Crystal & Case & Functional & Remark & Result \\
\hline
amorphous Al2O3 on β-Ga2O3(-201) & O atom (bonded to 4 Al at 1.78 to 2.10 Å; 3.2 Å into the amorphous Al2O3 from the interface) in a stack & hybrid DFT (HSE06) & one small model of the interface; the glass has partly ordered & IAO atomic charge of oxygen in the electronic ground state -0.87 e \\
β-Si3N4(0001) with 6.0 OH and 6.0 NH per nm² & reaction O-H* + Ru(EtCp)2 → O-Ru(EtCp)* + EtCpH (Ru(EtCp)2 = bis(ethylcyclopentadienyl)ruthenium) at a full inhibitor layer of (dimethylamino)trimethylsilane (bound by SiMe3(NMe2) + H* → SiC3H9* + C2H7N; 2.0 per nm²), less one molecule per cell,, 1.50 nm² cell & ωB97M-V//r²SCAN+rVV10 & not checked against measurements; the slab has a lower form & reaction energy with the products still adsorbed, referenced to the separated reactants 0.25 eV; overall energy change of reaction from isolated reactants to isolated products 1.87 eV \\